Calculated properties

Al$_7$Mg$_5$O$_{16}$ (P2/m) was studied in r²SCAN, where its vibrational free energy (50 K) equals 82 meV/atom, its vibrational free energy (100 K) equals 82 meV/atom, its vibrational free energy (200 K) equals 78 meV/atom, its vibrational free energy (298 K) equals 68 meV/atom, its vibrational free energy (600 K) equals 5 meV/atom and its vibrational free energy (1000 K) equals -132 meV/atom.